Computed values

Crystal	System	Functional	Remark	Minimum adsorbate–surface O–Rh distance [Å]	d$_{max}$(C-H) within the adsorbate [Å]	C-O bond length of the adsorbed species [Å]
CH$_{3}$O adsorbed on the MeCp-precovered Rh(211) surface (1.7 MeCp/nm²)	surface cell area 1.78 nm²	rev-vdW-DF2	the layer has a lower arrangement that the search missed	2.08	1.11	1.43